Computed values

ordered Ba$_{0.5}$Sr$_{0.5}$As (P$\bar{6}$m2, hexagonal) was studied in vdW-DF3-opt1, where its elastic stiffness constant C$_{44}$ equals 25.92 GPa, its ν$_H$ equals 0.270, its longitudinal wave speed c$_L$ in a polycrystal equals 3.831 km/s, its shear sound speed (polycrystalline) equals 2.152 km/s and its Debye temperature (elastic) equals 222.7 K.
Within MACE-MPA-0 (machine-learned potential), ScAlO3 (R3c) is found to have an elastic stiffness constant C$_{44}$ of 101.5 GPa, a maximum zone-centre phonon frequency ω$_{max}$ of the modelled cell of 693.8 cm^-1, a ν$_H$ of 0.260, a longitudinal wave speed c$_L$ in a polycrystal of 8.927 km/s, a shear sound speed (polycrystalline) of 5.085 km/s and a Debye temperature (elastic) of 780.6 K. When ScAlO3 (perovskite, Pnma) is measured, the longitudinal speed of sound is 10.08 km/s (isotropic aggregate value) and the transverse speed of sound is 5.72 km/s (isotropic aggregate).
Within PET-OMat-S (machine-learned potential), WCuPtNi (I$\bar{4}$m2, tetragonal) is found to have an elastic stiffness constant C$_{44}$ of 94.68 GPa, a ν$_H$ of 0.410, a longitudinal wave speed c$_L$ in a polycrystal of 4.383 km/s, a shear sound speed (polycrystalline) of 1.715 km/s and a Debye temperature (elastic) of 243.2 K.
Within PET-OMat-S (machine-learned potential), TaNiP (P$\bar{6}$m2, hexagonal) is found to have an elastic stiffness constant C$_{44}$ of 140.2 GPa, a ν$_H$ of 0.292, a longitudinal wave speed c$_L$ in a polycrystal of 5.913 km/s, a shear sound speed (polycrystalline) of 3.204 km/s and a Debye temperature (elastic) of 446.9 K.